First-principles data

Task: estimate the hybrid DFT (HSE06) result for a Si–In defect pair (Si_{Hf}–In_{Hf}) in monoclinic hafnium(IV) oxide (P21/c, monoclinic) (charge 0, spin 1/2, about C1 symmetry, nucleus: O with 1 Si at 1.73 Å and 1 Hf at 2.22 Å, with the most spin) (remark: a lower, rearranged state exists).
Answer: l = 1 component of the spin population in the atom's PAW sphere 0.435 electrons

Q: What does hybrid DFT (HSE06) give for an O–W defect pair (O_{i}–W_{Hf}) in ordered Hf0.5Zr0.5O2 (Pc, monoclinic) (polar orthorhombic phase, Hf and Zr in alternate (001) planes, charge +1, spin 1/2, about C1 symmetry, nucleus: O with 1 W at 2.04 Å, 2 Zr at 2.15 to 2.34 Å and 1 Hf at 2.49 Å, 2.57 Å from the atom with the most spin) (remark: this charge is never the stable one)?
A: The l = 1 component of the spin population in the atom's PAW sphere is 0.012 electrons.

Task: estimate the hybrid DFT (HSE06) result for C on Si's site next to Ti on Si's site in β-Si3N4 (P63/m) (charge -1, spin 1/2, about Cs symmetry, nucleus: N with 2 Si at 1.67 to 1.68 Å and 1 Ti at 1.93 Å, 1.93 Å from the atom with the most spin, mean of 2 alike).
Answer: l = 1 component of the spin population in the atom's PAW sphere -0.009 electrons

Q: What does hybrid DFT (HSE06) give for Al-site vanadium in α-aluminum(III) oxide (R-3c, rhombohedral) (charge -1, spin 3/2, about C3 symmetry, nucleus: O with 3 Al at 1.80 to 1.92 Å and 1 V at 2.03 Å, 2.03 Å from the atom with the most spin, mean of 3 alike)?
A: The l = 1 component of the spin population in the atom's PAW sphere is 0.007 electrons.